Calculated properties

GGA-PBE gives CHf<sub>2</sub>N<sub>2</sub>Ti (No. 44) a N(E) within ~0.2 eV of E<sub>F</sub> of 0.324 states/eV per atom.

GGA-PBE gives the (001) surface plane of epsilon-FeSi-type NiSi (4.5 Å thick) a vacuum work function of 4.73 eV. Experiment gives NiSi (Pnma) a work function of 4.82 eV.